Crystal	Symmetry	Theory	Remark	Pockels coefficient (r33) [pm/V]	Pockels coefficient (r22) [pm/V]	Pockels coefficient (r51) [pm/V]	Pockels coefficient (r13) [pm/V]
CdGa<sub>4</sub>As<sub>4</sub>S	R3m, #160	DFT-r2SCAN	signs depend on the cell's orientation	-2.86	2.15	1.72	1.64